## CdCu2GeS3Se (space group Cm, no. 8)
r2SCAN meta-GGA results
RMS atomic displacement (Ge, a axis, 298 K): 0.089 Å
rms vibrational amplitude of Ge in the b direction at 298 K: 0.091 Å
root mean square atomic displacement (Ge, ∥ c, 298 K): 0.087 Å
RMS atomic displacement (Se, a axis, 298 K): 0.096 Å
rms vibrational amplitude of Se in the b direction at 298 K: 0.104 Å
root mean square atomic displacement (Se, ∥ c, 298 K): 0.106 Å

## AlBaN7O2Si5 (space group P1, no. 1)
r2SCAN meta-GGA results
RMS atomic displacement (Ba, a axis, 298 K): 0.110 Å
rms vibrational amplitude of Ba in the b direction at 298 K: 0.108 Å
root mean square atomic displacement (Ba, ∥ c, 298 K): 0.118 Å
RMS atomic displacement (Al, a axis, 298 K): 0.057 Å
rms vibrational amplitude of Al in the b direction at 298 K: 0.062 Å
root mean square atomic displacement (Al, ∥ c, 298 K): 0.058 Å

## BiCaO3 (space group R3, no. 146)
r2SCAN meta-GGA results
root mean square atomic displacement (Ca, ∥ c, 298 K): 0.090 Å
root mean square atomic displacement (Bi, ∥ c, 298 K): 0.072 Å
r.m.s. amplitude of thermal vibration of O transverse to the c-axis at T = 298 K: 0.092 Å

## lutetium metaphosphate (space group Cc, no. 9)
r2SCAN meta-GGA results
RMS atomic displacement (O, a axis, 298 K): 0.119 Å
rms vibrational amplitude of O in the b direction at 298 K: 0.123 Å
root mean square atomic displacement (O, ∥ c, 298 K): 0.122 Å

## Cu3O6Pt (space group R3, no. 146)
r2SCAN meta-GGA results
root mean square atomic displacement (Cu, ∥ c, 298 K): 0.069 Å
r.m.s. amplitude of thermal vibration of Cu transverse to the c-axis at T = 298 K: 0.065 Å
root mean square atomic displacement (Pt, ∥ c, 298 K): 0.057 Å
r.m.s. amplitude of thermal vibration of Pt transverse to the c-axis at T = 298 K: 0.055 Å
root mean square atomic displacement (O, ∥ c, 298 K): 0.079 Å
r.m.s. amplitude of thermal vibration of O transverse to the c-axis at T = 298 K: 0.074 Å

## Cu2CdSiSe3S (space group Cm)
r2SCAN meta-GGA results
RMS atomic displacement (Cu, a axis, 298 K): 0.135 Å
rms vibrational amplitude of Cu in the b direction at 298 K: 0.130 Å
root mean square atomic displacement (Cu, ∥ c, 298 K): 0.135 Å
RMS atomic displacement (Cd, a axis, 298 K): 0.123 Å
rms vibrational amplitude of Cd in the b direction at 298 K: 0.121 Å
root mean square atomic displacement (Cd, ∥ c, 298 K): 0.134 Å

## As4HgIn4Se (space group R3m, no. 160)
r2SCAN+rVV10 results
root mean square atomic displacement (Hg, ∥ c, 298 K): 0.150 Å
r.m.s. amplitude of thermal vibration of Hg transverse to the c-axis at T = 298 K: 0.203 Å
root mean square atomic displacement (In, ∥ c, 298 K): 0.123 Å
r.m.s. amplitude of thermal vibration of In transverse to the c-axis at T = 298 K: 0.120 Å
root mean square atomic displacement (As, ∥ c, 298 K): 0.117 Å
r.m.s. amplitude of thermal vibration of As transverse to the c-axis at T = 298 K: 0.113 Å

## FIrO2 (space group Cc, no. 9)
r2SCAN meta-GGA results
RMS atomic displacement (Ir, a axis, 298 K): 0.051 Å
rms vibrational amplitude of Ir in the b direction at 298 K: 0.056 Å
root mean square atomic displacement (Ir, ∥ c, 298 K): 0.055 Å
RMS atomic displacement (O, a axis, 298 K): 0.076 Å
rms vibrational amplitude of O in the b direction at 298 K: 0.083 Å
root mean square atomic displacement (O, ∥ c, 298 K): 0.082 Å

## RbGa3 (space group I-4m2)
r2SCAN meta-GGA results
root mean square atomic displacement (Rb, ∥ c, 298 K): 0.133 Å
r.m.s. amplitude of thermal vibration of Rb transverse to the c-axis at T = 298 K: 0.141 Å
root mean square atomic displacement (Ga, ∥ c, 298 K): 0.101 Å
r.m.s. amplitude of thermal vibration of Ga transverse to the c-axis at T = 298 K: 0.109 Å

## trigonal selenium
r2SCAN+rVV10 results
root mean square atomic displacement (Se, ∥ c, 298 K): 0.112 Å
r.m.s. amplitude of thermal vibration of Se transverse to the c-axis at T = 298 K: 0.156 Å

## szmikite (MnSO4·H2O)
r2SCAN+U results
RMS atomic displacement (S, a axis, 298 K): 0.083 Å
rms vibrational amplitude of S in the b direction at 298 K: 0.093 Å
root mean square atomic displacement (S, ∥ c, 298 K): 0.097 Å
RMS atomic displacement (O, a axis, 298 K): 0.108 Å
rms vibrational amplitude of O in the b direction at 298 K: 0.131 Å
root mean square atomic displacement (O, ∥ c, 298 K): 0.132 Å

## Na2S4O6·2H2O (space group C2, no. 5)
r2SCAN meta-GGA results
RMS atomic displacement (S, a axis, 298 K): 0.142 Å
rms vibrational amplitude of S in the b direction at 298 K: 0.140 Å
root mean square atomic displacement (S, ∥ c, 298 K): 0.135 Å
RMS atomic displacement (O, a axis, 298 K): 0.179 Å
rms vibrational amplitude of O in the b direction at 298 K: 0.154 Å
root mean square atomic displacement (O, ∥ c, 298 K): 0.169 Å

## As4Ga4HgS (space group R3m, no. 160)
r2SCAN meta-GGA results
root mean square atomic displacement (Hg, ∥ c, 298 K): 0.118 Å
r.m.s. amplitude of thermal vibration of Hg transverse to the c-axis at T = 298 K: 0.170 Å
root mean square atomic displacement (Ga, ∥ c, 298 K): 0.097 Å
r.m.s. amplitude of thermal vibration of Ga transverse to the c-axis at T = 298 K: 0.097 Å
root mean square atomic displacement (As, ∥ c, 298 K): 0.092 Å
r.m.s. amplitude of thermal vibration of As transverse to the c-axis at T = 298 K: 0.091 Å

## K2O19Si8Zn2 (space group C2, no. 5)
r2SCAN meta-GGA results
RMS atomic displacement (Si, a axis, 298 K): 0.077 Å
rms vibrational amplitude of Si in the b direction at 298 K: 0.083 Å
root mean square atomic displacement (Si, ∥ c, 298 K): 0.079 Å
RMS atomic displacement (O, a axis, 298 K): 0.113 Å
rms vibrational amplitude of O in the b direction at 298 K: 0.116 Å
root mean square atomic displacement (O, ∥ c, 298 K): 0.117 Å

## orthorhombic cesium dihydrogen arsenate
r2SCAN meta-GGA results
RMS atomic displacement (As, a axis, 298 K): 0.144 Å
rms vibrational amplitude of As in the b direction at 298 K: 0.142 Å
root mean square atomic displacement (As, ∥ c, 298 K): 0.135 Å
RMS atomic displacement (O, a axis, 298 K): 0.170 Å
rms vibrational amplitude of O in the b direction at 298 K: 0.167 Å
root mean square atomic displacement (O, ∥ c, 298 K): 0.176 Å

## O5Pb3Ti (space group P21, no. 4)
r2SCAN meta-GGA results
RMS atomic displacement (O, a axis, 298 K): 0.118 Å
rms vibrational amplitude of O in the b direction at 298 K: 0.135 Å
root mean square atomic displacement (O, ∥ c, 298 K): 0.127 Å

## AgGeF6 (space group P-1)
r2SCAN meta-GGA results
RMS atomic displacement (Ag, a axis, 298 K): 0.109 Å
rms vibrational amplitude of Ag in the b direction at 298 K: 0.116 Å
root mean square atomic displacement (Ag, ∥ c, 298 K): 0.103 Å
RMS atomic displacement (Ge, a axis, 298 K): 0.099 Å
rms vibrational amplitude of Ge in the b direction at 298 K: 0.107 Å
root mean square atomic displacement (Ge, ∥ c, 298 K): 0.095 Å

## CdBeSe2 (space group Cm)
r2SCAN meta-GGA results
RMS atomic displacement (Cd, a axis, 298 K): 0.126 Å
rms vibrational amplitude of Cd in the b direction at 298 K: 0.127 Å
root mean square atomic displacement (Cd, ∥ c, 298 K): 0.113 Å
RMS atomic displacement (Be, a axis, 298 K): 0.104 Å
rms vibrational amplitude of Be in the b direction at 298 K: 0.112 Å
root mean square atomic displacement (Be, ∥ c, 298 K): 0.107 Å

## AsPSnZn (space group Cc, no. 9)
r2SCAN meta-GGA results
RMS atomic displacement (As, a axis, 298 K): 0.090 Å
rms vibrational amplitude of As in the b direction at 298 K: 0.090 Å
root mean square atomic displacement (As, ∥ c, 298 K): 0.091 Å
RMS atomic displacement (P, a axis, 298 K): 0.090 Å
rms vibrational amplitude of P in the b direction at 298 K: 0.090 Å
root mean square atomic displacement (P, ∥ c, 298 K): 0.089 Å

## AlCu2InS3Se (space group P1, no. 1)
r2SCAN meta-GGA results
RMS atomic displacement (S, a axis, 298 K): 0.094 Å
rms vibrational amplitude of S in the b direction at 298 K: 0.095 Å
root mean square atomic displacement (S, ∥ c, 298 K): 0.096 Å

## CaLaO4 (space group Cm, no. 8)
r2SCAN meta-GGA results
RMS atomic displacement (O, a axis, 298 K): 0.111 Å
rms vibrational amplitude of O in the b direction at 298 K: 0.132 Å
root mean square atomic displacement (O, ∥ c, 298 K): 0.108 Å

## CrIn2O6V (space group R3, no. 146)
r2SCAN+U results
root mean square atomic displacement (O, ∥ c, 298 K): 0.078 Å
r.m.s. amplitude of thermal vibration of O transverse to the c-axis at T = 298 K: 0.071 Å

## SnP2O7 (space group P21/c)
r2SCAN meta-GGA results
RMS atomic displacement (O, a axis, 298 K): 0.101 Å
rms vibrational amplitude of O in the b direction at 298 K: 0.099 Å
root mean square atomic displacement (O, ∥ c, 298 K): 0.101 Å

## AsP (space group R-3m, no. 166)
r2SCAN+rVV10 results
root mean square atomic displacement (As, ∥ c, 298 K): 0.114 Å
r.m.s. amplitude of thermal vibration of As transverse to the c-axis at T = 298 K: 0.089 Å
root mean square atomic displacement (P, ∥ c, 298 K): 0.127 Å
r.m.s. amplitude of thermal vibration of P transverse to the c-axis at T = 298 K: 0.083 Å